formula, space group, system, method, remark, formation energy with Fermi level in mid gap [eV]
Pb5O4(SO4), P21/c, "interstitial O, in the growth that favours it most", r2SCAN with HSE06 band edges, further charges may be stable, 1.40